{"compound": "NbTiC2", "space_group": "R-3m", "method": "isotropic Eliashberg theory in r2SCAN", "superconducting temperature by isotropic Eliashberg theory in r2SCAN, with any correction for spin-orbit coupling [K]": 5.0}
{"compound": "C49 ZrSi2", "method": "isotropic Eliashberg theory in r2SCAN", "superconducting temperature by isotropic Eliashberg theory in r2SCAN, with any correction for spin-orbit coupling [K]": 0.0}
{"compound": "Ru3Ta2Y", "space_group": "P-3m1", "system": "spin-orbit: if heavy", "method": "Eliashberg theory (on r2SCAN's linear response, with PBEsol's spin-orbit correction)", "superconducting temperature by isotropic Eliashberg theory in r2SCAN, with any correction for spin-orbit coupling [K]": 3.8, "superconducting temperature by anisotropic Eliashberg theory in r2SCAN, with any correction for spin-orbit coupling [K]": 4.9, "electron-phonon coupling λ": 0.71, "logarithmic mean energy of the phonons that couple [meV]": 12.4, "Sommerfeld coefficient γ in r2SCAN, with any correction for spin-orbit coupling [mJ/(mol K²)]": 12.50, "London penetration depth without defects in r2SCAN, with any correction for spin-orbit coupling [nm]": 70}
{"compound": "Ti4InN3", "space_group": "P63/mmc", "method": "isotropic Eliashberg theory in r2SCAN", "superconducting temperature by isotropic Eliashberg theory in r2SCAN, with any correction for spin-orbit coupling [K]": 0.0}
{"compound": "Nb8Tc", "space_group": "I4/mmm", "method": "isotropic Eliashberg theory in r2SCAN", "superconducting temperature by isotropic Eliashberg theory in r2SCAN, with any correction for spin-orbit coupling [K]": 12.2}
{"compound": "Ho3N2", "space_group": "P-3m1", "method": "isotropic Eliashberg theory in r2SCAN", "superconducting temperature by isotropic Eliashberg theory in r2SCAN, with any correction for spin-orbit coupling [K]": 0.0}
{"compound": "Ho3N2Se", "space_group": "P63/mmc", "method": "isotropic Eliashberg theory in r2SCAN", "superconducting temperature by isotropic Eliashberg theory in r2SCAN, with any correction for spin-orbit coupling [K]": 0.0}
{"compound": "Ni2Si", "space_group": "I4/mmm", "method": "isotropic Eliashberg theory in r2SCAN", "superconducting temperature by isotropic Eliashberg theory in r2SCAN, with any correction for spin-orbit coupling [K]": 0.0}
{"compound": "Au3Pt", "space_group": "P4/mmm", "system": "spin-orbit: if heavy", "method": "Eliashberg theory (on r2SCAN's linear response, with PBEsol's spin-orbit correction)", "superconducting temperature by isotropic Eliashberg theory in r2SCAN, with any correction for spin-orbit coupling [K]": 0.0, "superconducting temperature by anisotropic Eliashberg theory in r2SCAN, with any correction for spin-orbit coupling [K]": 0.0, "electron-phonon coupling λ": 0.25, "logarithmic mean energy of the phonons that couple [meV]": 8.0, "Sommerfeld coefficient γ in r2SCAN, with any correction for spin-orbit coupling [mJ/(mol K²)]": 5.21, "product of λ and the phonons' mean square energy in r2SCAN, with any correction for spin-orbit coupling [meV²]": 26}
{"compound": "Cu4SrSi3", "space_group": "P4/mmm", "system": "spin-orbit: if heavy", "method": "isotropic Eliashberg theory in r2SCAN", "superconducting temperature by isotropic Eliashberg theory in r2SCAN, with any correction for spin-orbit coupling [K]": 0.2}
{"compound": "Sc5SeS4", "space_group": "R-3m", "method": "isotropic Eliashberg theory in r2SCAN", "superconducting temperature by isotropic Eliashberg theory in r2SCAN, with any correction for spin-orbit coupling [K]": 7.9}
{"compound": "Ti3NbC4", "space_group": "R-3m", "method": "isotropic Eliashberg theory in r2SCAN", "superconducting temperature by isotropic Eliashberg theory in r2SCAN, with any correction for spin-orbit coupling [K]": 1.8}
{"compound": "Ti3ON3", "space_group": "I-43m", "method": "isotropic Eliashberg theory in r2SCAN", "superconducting temperature by isotropic Eliashberg theory in r2SCAN, with any correction for spin-orbit coupling [K]": 4.1}
{"compound": "Zr3BN", "space_group": "Cmcm", "method": "isotropic Eliashberg theory in r2SCAN", "superconducting temperature by isotropic Eliashberg theory in r2SCAN, with any correction for spin-orbit coupling [K]": 1.7}
{"compound": "Sc5Ge3", "space_group": "P63/mcm", "method": "isotropic Eliashberg theory in r2SCAN", "superconducting temperature by isotropic Eliashberg theory in r2SCAN, with any correction for spin-orbit coupling [K]": 0.0}
{"compound": "Ga3Zr2", "space_group": "Fdd2", "method": "isotropic Eliashberg theory in r2SCAN", "superconducting temperature by isotropic Eliashberg theory in r2SCAN, with any correction for spin-orbit coupling [K]": 0.1}